## 0.25 ML O(hcp)/Ru(0001)-(2×2), surface Ru atom (bonded to O and 9 Ru, and to Cl of the adsorbate; 1.1 Å below the adsorbate-free surface's top heavy atom; one of 6 alike) beside reacted GaCl3 (split into ClGa (on Ru) and 2 × Cl (on Ru)), adsorbate coverage of 0.99 per nm²
PBEsol ΔSCF on r²SCAN+rVV10 geometries results
remark: its lab check passed, but had no case like this; other products may be lower
core-level Ru 3d5/2 binding energy (from the Fermi level, calibrated to one measured line): 280.24 eV
core-level Ru 3d5/2 binding-energy shift (relative to the substrate's own line): 0.25 eV